- zirconium zinc nitride (Zr<sub>4</sub>ZnN<sub>3</sub>) (No. 194), Ni<sub>Zn</sub> center, 1-in-6 replacement: BEEF-vdW density of states within about 0.4 eV of the Fermi level 0.461 states/eV per atom
- indium tin molybdenum oxide (In<sub>2</sub>SnMoO<sub>8</sub>) (No. 65): HSE calculated band gap 2.24 eV
- Ti2TaMoCo8 (Pmm2), Sc substituting for Ti (next to 12 Co, 2 Ta and 2 Ti), 1 in 4: PBEsol+DMFT largest lasting moment of a d shell in the paramagnet 0.273 μB, largest instantaneous moment of a d shell 1.797 μB
- zinc tungsten oxide (ZnWO<sub>4</sub>), film with its surfaces parallel to the (001) planes, ~8 Å slab cut parallel to {101} of the tetragonal parent structure, with S occupying the outermost O sites: HSE electron affinity 5.33 eV
- melilite-type Ca<sub>2</sub>ZnSi<sub>2</sub>O<sub>7</sub>, Al<sub>Zn</sub> center, 1-in-4 replacement: HSE calculated widest gap near the Fermi level 5.707 eV, calculated gap between filled and empty levels 0.000 eV
- aluminum gallium selenide (Al<sub>5</sub>GaSe<sub>6</sub>) (No. 8): r²SCAN+D3(BJ) hole mass (harmonic mean over directions) 0.458 m_e, shear modulus (Hill average) 18.44 GPa, Young's modulus (Hill average) 46.08 GPa, energy of mixing from GaSe and AlSe in the R-3m structure -5.559 meV/atom, Poisson's ratio (Hill average) 0.249
- V-Ru-Ir compound V<sub>2</sub>Ru<sub>3</sub>Ir<sub>3</sub> (No. 187), Au<sub>Ir</sub> center, 1-in-9 replacement: GGA-PBEsol substitution energy 1.14 eV
- Mg-Ga compound MgGa<sub>3</sub> (No. 221): SCAN (remark: doubtful) density of states within about 0.4 eV of the Fermi level 0.389 states/eV per atom
- Co<sub>2</sub>B<sub>2</sub>O<sub>5</sub> (No. 2), Cr<sub>Co</sub> center (site 2 of 2), 1-in-8 replacement: r²SCAN+rVV10 net spin moment of the cell 23 μB, largest spin moment on one atom 2.634 μB
- Ti-Co-Al compound Ti<sub>2</sub>CoAl<sub>2</sub> (No. 107), Ti<sub>Co</sub>[0] center, 25-atom host supercell, chemical potentials taken from the elemental phases: HSE (remark: doubtful: it includes the strain energy of another functional's geometry) formation energy 1.74 eV
- Ti-Pt-In compound Ti<sub>2</sub>Pt<sub>2</sub>In, film with its surfaces parallel to the (100) planes, approximately 7 Å thick, indexed in the unit cell of the ordered structure: GGA-PBEsol lattice constant a 3.105 Å, lattice constant b 7.352 Å, mean distance to the nearest neighbour 2.622 Å, height between the outermost atoms 5.565 Å
- Mg-Rh-Pt compound Mg<sub>6</sub>Rh<sub>2</sub>Pt (No. 164), Zn<sub>Pt</sub> center, 1-in-4 replacement: GGA-PBEsol density of states within about 0.4 eV of the Fermi level 0.385 states/eV per atom
- Ag2Nb2Se5S (Amm2): r²SCAN (remark: doubtful: the result may have an error that comes from the set-up or the analysis) mean distance from Se to its 3 nearest neighbours 2.691 Å, mean distance from S to its 3 nearest neighbours 2.489 Å
- Ni-Pt compound NiPt (No. 141): GGA-PBEsol lattice constant a 3.687 Å, lattice constant c 7.570 Å, density 16.38 g/cm³, mean distance to the nearest neighbour 2.607 Å, shortest distance between two atoms 2.607 Å
- magnesium mercury zinc telluride (Mg<sub>2</sub>HgZn<sub>2</sub>Te<sub>5</sub>) (No. 44), (100) facet, film 4.4 angstroms in thickness: HSE ionization potential 6.00 eV
- HfSn<sub>3</sub>S<sub>2</sub>Se<sub>6</sub> (No. 6), As<sub>S</sub> center (next to 1 Hf and 2 Sn), 1-in-4 replacement: HSE06+D3(BJ) calculated widest gap near the Fermi level 0.293 eV, calculated gap between filled and empty levels 0.000 eV
- Ba3SrTa2O9 (P-3m1), Y substituting for Ta, 1 in 4: r²SCAN lattice constant a 6.005 Å, lattice constant c 7.745 Å, mean distance from the doped site to its 6 nearest neighbours 2.216 Å, change in volume per atom 3.799 %
- silver tin antimonide (AgSnSb) (No. 156): optB88-vdW volume 26.0 Å³ per atom
- SrLaCu2As2 (P-3m1), (11-20) surface, 8.3 Å film: GGA-PBEsol surface energy 1.17 J/m²
- In5Ga3Se5S3 (P3m1), Sb substituting for S (site 1 of 3), 1 in 9: r²SCAN+D3(BJ)-ATM substitution energy 1.65 eV
- hafnium zirconium bismuth arsenide (Hf<sub>3</sub>ZrBi<sub>2</sub>As<sub>2</sub>) (No. 156), (11-20) facet, film 9.8 angstroms in thickness: HISS work function 4.10 eV
- Nb-Rh compound NbRh (No. 10), (001) facet, film 18.0 angstroms in thickness: DFT-LDA (remark: doubtful: it includes the strain energy of another functional's geometry) surface energy 2.55 J/m²
- Fe2IrRh6 (C2/m), (001) surface, 19.3 Å film: r²SCAN surface energy 2.21 J/m²
- AgInP<sub>2</sub>Se<sub>6</sub> (No. 163), isolated sheet, 1L nanosheet: PET-OMat-S (machine-learned potential) (remark: doubtful: it includes the strain energy of another functional's geometry) formation energy -0.23 eV per atom
- Cd<sub>6</sub>SSe<sub>4</sub>Te (No. 5): r²SCAN+SOC (remark: doubtful: it includes the strain energy of another functional's geometry) formation energy -0.73 eV per atom
- Li4IrO5 (I4/m): r²SCAN+D3(BJ)-ATM density of states within about 0.4 eV of the Fermi level 0.474 states/eV per atom
- NaLi<sub>4</sub>NBr<sub>2</sub> (No. 166): GGA-PBEsol mean electron effective mass 0.31 electron masses
- MgNi3 (P63/mmc): r²SCAN (remark: doubtful) volume 11.9 Å³ per atom
- NiAs-type BaO (P63/mmc), W substituting for Ba, 1 in 18: DD-r²SCANH calculated widest gap near the Fermi level 2.264 eV [experiment: undoped BaO (phase not stated): band gap 3.8 eV (123 to 303 K)]
- Fe-Rh-Ni compound FeRhNi<sub>6</sub> (No. 187), Fe<sub>Ni</sub>[0] center (site 2 of 2), calculated in a cell of 24 atoms: HSE (remark: doubtful: the cells may be in different spin or electronic states, so their differences needn't come from the stated change) density of states within about 0.4 eV of the Fermi level 0.252 states/eV per atom, spin polarisation near the Fermi level -23.59 %, net spin moment of the cell 31.07 μB
- In<sub>3</sub>AlN<sub>2</sub>As<sub>2</sub> (No. 8), (010) facet, film 3.6 angstroms in thickness: GGA-PBEsol surface energy 0.41 J/m²
- Te (Pm-3m), (110) surface, 8.9 Å film: WC calculated band gap 0.00 eV [experiment: bulk Te (P3121): band gap 0.35 eV (300 K)]